Calculated properties

Q: What does HSE06 hybrid DFT give for a H-on-O substitution in InNi2O4 (I41/amd, tetragonal) (1 out of 16)?
A: The spin polarization ratio near the Fermi energy is 100 %, the cell spin magnetic moment is 13 μ_B and the maximum atom-resolved spin moment is 1.669 μ_B.

Q: What does AM05 give for a neutral vanadium monovacancy in V4Co3CaO12 (Im-3, cubic) (40-atom simulation cell) (remark: doubtful: the cells may be in different spin or electronic states, so their differences needn't come from the stated change)?
A: The spin polarization ratio near the Fermi energy is -75.78 %, the cell spin magnetic moment is 15.42 μ_B and the maximum atom-resolved spin moment is 2.439 μ_B.

Q: What does DFT (PBEsol) give for a Mn-on-Ir substitution in Al4IrEuSi2 (P4/mmm, tetragonal) (1 out of 4)?
A: The spin polarization ratio near the Fermi energy is 57.06 % and the maximum atom-resolved spin moment is 6.728 μ_B.

Task: estimate the DFT (PBEsol) result for a (110)-oriented Ni2PdFe2Mn surface (P4mm, tetragonal) (3.7 Å thick film) (remark: doubtful).
Answer: spin polarization ratio near the Fermi energy -52.03 %

Task: estimate the DFT (PBEsol) result for a (11-20)-oriented Cu5Ni surface (P-3m1, trigonal) (3.8 Å thick film).
Answer: spin polarization ratio near the Fermi energy -27.25 % and maximum atom-resolved spin moment 0.565 μ_B

Task: estimate the DFT (PBEsol) result for a (110)-oriented AlCoY2 surface (P4/mmm, tetragonal) (4.8 Å thick film) (remark: doubtful).
Answer: spin polarization ratio near the Fermi energy -21.46 %

Task: estimate the r2SCAN meta-GGA result for a (111)-oriented Ga6FeY2 surface (Fm-3m, cubic) (9.9 Å thick film) (remark: doubtful).
Answer: spin polarization ratio near the Fermi energy 2.47 %

Task: estimate the HSE06 hybrid DFT result for the (100) surface of Hf2TiCrN4 (I-4m2) (6.6 Å film) (remark: doubtful).
Answer: spin polarization ratio near the Fermi energy -33.54 %

Q: What does DFT (PBEsol) give for Co4Fe5Ge (C2/m, monoclinic)?
A: The spin polarization ratio near the Fermi energy is -35.92 % and the maximum atom-resolved spin moment is 2.759 μ_B.

Task: estimate the TASK result for a (110)-oriented AlCuAuMn surface (F-43m, cubic) (8.6 Å thick film) (remark: doubtful).
Answer: spin polarization ratio near the Fermi energy -13.41 %

Q: What does BEEF-vdW give for a Ga-on-Sn substitution in SnCdEu (P63mc, hexagonal) (1 out of 12)?
A: The spin polarization ratio near the Fermi energy is 93.98 %, the cell spin magnetic moment is 83.94 μ_B and the maximum atom-resolved spin moment is 6.634 μ_B.

Q: What does r2SCAN meta-GGA give for the (100) surface of Fe3Pt4Ni2 (C2/m) (7.8 Å film) (remark: doubtful)?
A: The spin polarization ratio near the Fermi energy is -47.32 %.

Q: What does DFT (PBEsol) give for a (010)-oriented MnB4 surface (Pnnm, orthorhombic) (16.0 Å thick film) (remark: doubtful)?
A: The spin polarization ratio near the Fermi energy is 3.39 %.

Q: What does DFT (PBEsol) give for a (110)-oriented Ni5Pt4Mn surface (P4/m, tetragonal) (8.4 Å thick film) (remark: doubtful)?
A: The spin polarization ratio near the Fermi energy is -26.79 %.

Task: estimate the r2SCAN meta-GGA result for a (110)-oriented MnMg13 surface (C2/m, monoclinic) (14.2 Å thick film) (remark: not the ground state; doubtful).
Answer: spin polarization ratio near the Fermi energy -7.15 %

Task: estimate the r2SCAN meta-GGA result for Ni2Pd8Fe (C2/m, monoclinic).
Answer: spin polarization ratio near the Fermi energy -55.10 % and maximum atom-resolved spin moment 3.587 μ_B

Task: estimate the DFT-LDA result for a sheet of Hf2ZrV2Se10 (C2/m) (2 layers) (remark: doubtful).
Answer: spin polarization ratio near the Fermi energy 84.05 %

Q: What does DFT (PBEsol) give for a (001) film of Co3PtNi2 (about 10 Å thick, with Ru for the outermost Co)?
A: The spin polarization ratio near the Fermi energy is -27.88 % and the maximum atom-resolved spin moment is 1.768 μ_B.

Task: estimate the r2SCAN meta-GGA result for a (010)-oriented TiNiSi-type NiMnGe surface (7.3 Å thick film).
Answer: spin polarization ratio near the Fermi energy 0.93 % and maximum atom-resolved spin moment 4.138 μ_B

Task: estimate the DFT (PBEsol) result for a (10-10)-oriented CoW surface (R-3m, rhombohedral) (6.2 Å thick film) (remark: doubtful: the cells may be in different spin or electronic states, so their differences needn't come from the stated change).
Answer: spin polarization ratio near the Fermi energy -11.08 %

Q: What does optB88-vdW give for a Mn-on-Mg substitution in Sc3MgS (Pm-3m, cubic) (1 out of 8)?
A: The spin polarization ratio near the Fermi energy is -4.34 %, the cell spin magnetic moment is 3.279 μ_B and the maximum atom-resolved spin moment is 3.676 μ_B.

Q: What does DFT-LDA give for the (001) surface of K2IrO4 (C2/m) (5.8 Å film) (remark: doubtful: the smearing may have much effect on the result)?
A: The spin polarization ratio near the Fermi energy is 82.11 % and the maximum atom-resolved spin moment is 0.386 μ_B.

Task: estimate the DFT (PBEsol) result for a (110)-oriented Zn2Au3Ti surface (P4/mmm, tetragonal) (8.6 Å thick film) (remark: doubtful).
Answer: spin polarization ratio near the Fermi energy 2.37 %

Q: What does r2SCAN meta-GGA give for Co substituting for Pd (next to 12 Pd) in CaPd7 (Fm-3m) (1 in 28) (remark: doubtful)?
A: The spin polarization ratio near the Fermi energy is -24.25 % and the cell spin magnetic moment is 7.7 μ_B.